- low-density a-InGaZnO4 model with ρ = 4.75 g·cm⁻³, In atom (bonded to 4 O; to 5 O without the defect; 2.43 Å from the defect) at an O vacancy (charge +2; the missing O was bonded to 1 In and 1 Ga; nearest metals In at 2.4 Å, Ga at 2.5 Å, In at 3.0 Å, Ga at 3.3 Å and Zn at 3.3 Å): LAK on r2SCAN geometries (remark: such values missed their lab check, which had only other elements; a learned potential made the glass; includes a lasting rearrangement of the glass) ¹¹⁵In quadrupolar coupling constant C_Q 609 MHz